crystal; space group; case; method; remark; hole mass (harmonic mean over directions) [m_e]; measured
monoclinic SnSi2O6; C2, #5; ε_biax = +1.6% in the (001) plane; DFT (PBE); -; 2.797; -
Cd4Se2STe; Pmm2; -1.5% uniaxial strain along [100]; DFT (PBE); doubtful: the gap is so narrow that the bands may be inverted; 0.476; -
4H-SiC; -; ε_biax = +2% in the (0001) plane; WC; -; 0.513; unstrained SiC (4H, P63mc): hole mass 1 m_e (300 K)
Cd2Mg6S5Se3; P3m1; -; PBE+D3(BJ); -; 0.450; -